Calculated properties

r²SCAN gives sodium bisulfide (NaHS) [No. 11] (same cell size and shape as NaHSe) (remark: without LO-TO splitting) a highest-frequency Γ mode without LO–TO splitting of 2640 1/cm.